First-principles data

Crystal & Space group & System & Functional & Remark & Result \\
\hline
Y$_{4}$ZnC$_{2}$Bi & P$\bar{6}$m2 & (11$\bar{2}$0) facet, 9.1 Å film & optPBE-vdW & - & DOS near E$_{F}$ (about ±0.2 eV) 0.366 states/eV per atom \\
Ga$_{2}$V$_{2}$O$_{7}$ & C2/m & - & MGGAC & - & magnetic moment per atom 0.18 Bohr magnetons per atom \\
Ta$_{2}$W$_{3}$ & P4/mmm & (001) facet, 8.0 Å film & DFT (r2SCAN) & - & mean nearest-neighbour (NN) spacing 2.695 angstrom; film thickness measured between the outermost atomic centers 6.063 angstrom; shortest interatomic distance 2.669 angstrom \\
Mn$_{2}$PdNi$_{3}$ & P2/m & - & DFT (r2SCAN) & - & magnetic moment per atom 1.60 Bohr magnetons per atom \\
YScAgZn & F$\bar{4}$3m & - & PET-OMAD-S (machine-learned potential) & - & compression modulus 73 GPa \\
ZrSi$_{2}$C$_{3}$ & Cm & - & HSEsol & - & calculated electronic band gap 1.05 eV \\
double perovskite Sr$_{2}$ScNbO$_{6}$ & P2$_{1}$/c & Cl-on-O substitution (ClO) (site 2 of 3), 1 in 24 & mTASK & doubtful: the moment doesn't fit the electron count, so bands are partly filled on this k-mesh & net spin magnetization integrated over the cell 0.778 μ_B; largest atomic spin magnetic moment 0.201 μ_B \\
TaV$_{2}$Si$_{6}$ & C222 & - & DFT (PBEsol) & - & DOS near E$_{F}$ (about ±0.4 eV) 0.410 states/eV per atom \\
IrNi$_{2}$Ge & P4/mmm & neutral vacancy on the Ni sublattice (VNi), 32-atom cell & DFT (PBEsol) & - & DOS near E$_{F}$ (about ±0.4 eV) 0.940 states/eV per atom \\
CaMg2PAs & P3m1 & neutral Ca vacancy, 45-atom cell & DFT (LDA) & doubtful: the moment doesn't fit the electron count, so bands are partly filled on this k-mesh & net spin magnetization integrated over the cell 1.197 μ_B; largest atomic spin magnetic moment 0.139 μ_B \\
Nb$_{2}$PtGa$_{3}$ & P6$_{3}$/mmc & (10$\bar{1}$0) facet, 13.4 Å film & DFT (r2SCAN) & - & mean nearest-neighbour (NN) spacing 2.597 angstrom; film thickness measured between the outermost atomic centers 12.44 angstrom; shortest interatomic distance 2.363 angstrom \\
CoS2Cl2 & C2/m & - & LDA+U & - & calculated E$_{g}$ (direct) 0.648 eV \\
Sr$_{2}$SnO$_{4}$ & P4$_{2}$/ncm & Ta-on-Sn substitution (TaSn), 1 in 4 & DFT (PBEsol) & - & a-axis length 5.814 angstrom; cell length c 12.40 angstrom; mean distance between the dopant and its 6 nearest neighbours 2.001 angstrom; change in cell volume per atom 1.294 % \\
K$_{3}$InBr$_{4}$ & I4/mmm & - & DFT (r2SCAN) & - & compression modulus 17 GPa \\
YPd$_{3}$Au$_{4}$ & I4/mmm & (100) facet, 10.2 Å film & MACE-MPA-0 (machine-learned potential) & - & surface formation energy 1.08 J m-2 \\
Mo$_{2}$Rh$_{2}$Pt$_{5}$ & C2/m & (100) facet, 4.1 Å film & hybrid DFT (HSE06) & - & calculated electronic band gap 0.00 eV \\
CsSnFBr$_{2}$ & P$\bar{1}$ & neutral vacancy on the Cs sublattice (VCs), 30-atom cell, from the pure elements & hybrid DFT (HSE06) & - & energy of formation 4.14 eV \\
V$_{2}$Al$_{3}$ & C2/m & - & PET-OMAD-S (machine-learned potential) & - & enthalpy of formation -0.22 eV atom⁻¹ \\
CaLa$_{4}$Te$_{5}$ & I4/mmm & (100) facet, 9.0 Å film & hybrid DFT (HSE06) & - & calculated electronic band gap 0.00 eV \\
CaLa$_{3}$Se$_{4}$ & Cmmm & S-on-Se substitution (SSe) (next to 2 Ca and 4 La), 1 in 16 & DFT (r2SCAN) & - & substitution energy E$_{sub}$ -0.30 eV \\
Ti$_{3}$Nb$_{2}$Al$_{2}$ & R$\bar{3}$m & (0001) facet, 13.3 Å film & GAM & - & surface formation energy 3.05 J m-2 \\
Ca2BiF & P4/nmm & - & DFT (PBEsol) & - & calculated E$_{g}$ (direct) 0.672 eV \\
TaCo6Ga & P4/mmm & - & DFT (r2SCAN) & - & magnetic moment per atom 0.73 Bohr magnetons per atom \\
SrAs$_{2}$S$_{4}$ & P1 & - & TM & - & enthalpy of formation -0.77 eV atom⁻¹ \\
ZrPtGa & P6$_{3}$/mmc & neutral Zr on the Pt site (ZrPt), 36-atom cell & DFT (PBEsol) & - & DOS near E$_{F}$ (about ±0.4 eV) 0.561 states/eV per atom \\
antifluorite Li$_{2}$S & - & (110) facet, 4.0 Å film & WC & - & electron affinity χ 1.71 eV \\
ZnVO$_{3}$ & P$\bar{1}$ & - & vdW-DF-C09 & doubtful: the gap is so narrow that the bands may be inverted & conduction-band effective mass 5.00 m₀ \\
ordered Hg$_{0.5}$Zn$_{0.5}$Se & P$\bar{4}$m2 & neutral Hg on the Se site (HgSe), 32-atom cell, from the pure elements & r2SCAN+D3(BJ)-ATM & doubtful: it includes the strain energy of another functional's geometry & energy of formation 2.34 eV \\
Co$_{5}$CuGa$_{4}$ & P4/mmm & (110) facet, 8.0 Å film & r2SCAN+rVV10 & - & DOS near E$_{F}$ (about ±0.2 eV) 0.501 states/eV per atom; spin polarization near E$_{F}$ -21.63 %; largest atomic spin magnetic moment 1.851 μ_B \\
In5AlP5Sb & P3m1 & neutral P-on-In antisite (site 1 of 5), 48-atom cell, from the pure elements & SevenNet-l3i5 (machine-learned potential) & - & energy of formation 1.29 eV \\
Co3NiCu3 & I4mm & (100) surface, 5.0 Å film & DFT (PBEsol) & - & work function Φ 4.71 eV \\
Sc$_{10}$In$_{3}$Te$_{3}$ & P$\bar{6}$2m & neutral Sc on the In site (ScIn), 32-atom cell, from the pure elements & MACE-MPA-0 (machine-learned potential) & - & energy of formation 1.74 eV \\